crystal & space group & case & theory & result \\
\hline
In3AlAs4 (indium aluminum arsenide) & P-43m & H_{i}, ordered phase of the alloy & r²SCAN+rVV10 & r_min(H–As), charge state q = +1 1.51 angstrom; r_min(H–Al), charge state q = -1 1.67 angstrom \\
monoclinic arsenic triselenide & - & H_{Se}, 4e site, 2-fold As coordination, ⟨d⟩ = 2.41 Å & DD-RSH-CAM & r_min(H–As), charge state q = +1 1.52 angstrom; off-center displacement of H (charge state +1) 0.86 angstrom; r_min(H–As), charge state q = 0 1.53 angstrom; off-center displacement of H (charge state 0) 0.92 angstrom; r_min(H–As), charge state q = -1 1.53 angstrom; off-center displacement of H (charge state -1) 1.22 angstrom \\